In experiments on unstrained SiC (4H, P63mc), the electron mass is 0.36 m_e (300 K). According to LDA, 4H-silicon carbide (+2% equibiaxial strain in (0001)) (remark: doubtful: the result may have an error that comes from the set-up or the analysis) has an electron effective mass of 0.34 electron masses.

In the lab, unstrained AgCl (Fm-3m) shows an electron mass of 0.43 m_e (polaron mass, cyclotron resonance). According to PBEsol, rock-salt AgCl in Fm-3m (+1.5% uniaxial strain along [110]) has an electron effective mass of 0.25 electron masses.

According to PBE, tetragonal yttrium oxychloride (+3% equibiaxial strain in (001)) has an electron effective mass of 0.81 electron masses.

At the PBE level, Pb2TiSnO6 in Pmm2 shows an electron effective mass of 0.61 electron masses.

At the LDA level, PbZnSe2 in P3m1 shows an electron effective mass of 0.34 electron masses.

According to PBE+D3(BJ), vacancy-ordered double perovskite cesium hexachloroplumbate(IV) in Fm-3m, #225 (uniaxially strained by +2.25% along [111]) has an electron effective mass of 0.65 electron masses.

At the PBEsol level, Sc<sub>2</sub>GaAlO<sub>6</sub> in P-6m2, #187 (uniaxially strained by -1.5% along [1-100]) shows an electron effective mass of 0.55 electron masses.

At the r2SCAN level, ordered AlP<sub>0.5</sub>As<sub>0.5</sub> in Cm, #8 (remark: doubtful) shows an electron effective mass of 0.32 electron masses.

At the PBE level, ordered Mg<sub>0.2</sub>Zn<sub>0.8</sub>O in R3m, #160 (-1.5% equibiaxial strain in (0001)) shows an electron effective mass of 0.18 electron masses.

At the PBE level, ordered Ba<sub>0.5</sub>Ca<sub>0.5</sub>F<sub>2</sub> in R-3m, #166 (-0.75% equibiaxial strain in (11-20)) shows an electron effective mass of 0.51 electron masses.

According to r2SCAN+D3(BJ), MgSnO<sub>2</sub> in Imma, #74 (uniaxially strained by -2.4% along [010]) (remark: doubtful) has an electron effective mass of 0.93 electron masses.

At the WC level, InGa<sub>4</sub>YN<sub>6</sub> in P3m1, #156 (-1.5% equibiaxial strain in (0001)) shows an electron effective mass of 0.15 electron masses.

Experiment gives Cu2O (Pn-3m) an electron mass of 0.99 m_e (cuprite, polaron mass, uncorrected). According to PBE, cuprite (cuprous oxide) has an electron effective mass of 0.96 electron masses.

According to PBEsol, ordered W<sub>0.5</sub>Mo<sub>0.5</sub>O<sub>3</sub> in Cmm2, #35 (remark: doubtful) has an electron effective mass of 0.40 electron masses.

According to r2SCAN, Y3Sc2Ga3N8 in Cm has an electron effective mass of 0.63 electron masses.

According to PBE+D3(BJ), Mg<sub>2</sub>GeSiN<sub>4</sub> in P2<sub>1</sub>, #4 has an electron effective mass of 0.30 electron masses.

According to LDA, YGaN<sub>2</sub> in Cm, #8 has an electron effective mass of 0.25 electron masses.

According to r2SCAN+rVV10, hafnium trisulfide (HfS<sub>3</sub>) in P2<sub>1</sub>/m, #11 (+4.5% (001) biaxial strain, out-of-plane dimension fixed) has an electron effective mass of 0.68 electron masses.

At the PBE+SOC level, an atomically thin sheet of ordered GaSe<sub>0.5</sub>S<sub>0.5</sub> (+2% in-plane biaxial strain) shows an electron effective mass of 0.18 electron masses.

According to PBE, InAl<sub>2</sub>N<sub>3</sub> in Cm, #8 (+0.8% equibiaxial strain in (100)) has an electron effective mass of 0.21 electron masses.

According to PBEsol, LaYAl<sub>2</sub>O<sub>6</sub> in Imm2, #44 has an electron effective mass of 0.78 electron masses.

At the mBJ level, NaLaSn<sub>2</sub>O<sub>6</sub> in I-42m, #121 shows an electron effective mass of 0.41 electron masses.

At the r2SCAN level, SbNb<sub>2</sub>VO<sub>10</sub> in Pm, #6 shows an electron effective mass of 1.27 electron masses.

According to PBEsol, ScGaO<sub>3</sub> in C2/m, #12 has an electron effective mass of 0.56 electron masses.